Calculated properties

titanium (Ti) (space group P6/mmm) (at a pressure of 8 GPa) was studied in GFN1-xTB (tight binding) (remark: without LO-TO splitting), where its top zone-centre optical mode equals 306 cm-1.
Within r2SCAN, Hf2CTa (space group Imm2) is found to have a mean atomic volume of 16.6 Å³ per atom.
Within r2SCAN, Ga2InP2Sb (space group P3m1) is found to have a c44 of 33.69 GPa, a VRH Poisson's ratio of 0.253, an estimated Vickers hardness (empirical correlation) of 5.756 GPa, a speed of sound (longitudinal, polycrystalline) of 4.859 km/s, a transverse sound velocity v_t of the polycrystalline aggregate of 2.795 km/s and an elastic Debye temperature θ_D of 316.7 K.
ZrWC2 (space group P-6m2) (+2.4% biaxial strain in the (0001) plane, other dimensions held) was studied in LDA, where its density of states within about 0.2 eV of the Fermi energy equals 0.661 states/eV per atom and its mean Fermi speed equals 2.919 10⁵ m/s.
Within AM05, spinel LiTi2O4 (space group Fd-3m) is found to have a density of states within about 0.4 eV of the Fermi energy of 0.332 states/eV per atom.
NaLiTa2O6 (space group R3) (biaxial ε_∥ = -1%, (10-10) plane) was studied in HSE06@PBE, where its theoretical min. direct gap equals 5.210 eV.
Within PBE, Cu2Cd5 (space group P63/mmc) (+1.5% axial strain along [0001] at fixed cross-section) is found to have an avg. NN distance r_NN of 2.714 Å, a minimum first-shell coordination distance d_min of Cu of 2.650 Å and a maximum first-shell Cu–neighbour separation r_max of 3.172 Å.
NaLi2Sc3N3Cl3 (space group Cm) was studied in PBEsol, where its theoretical energy gap equals 3.48 eV.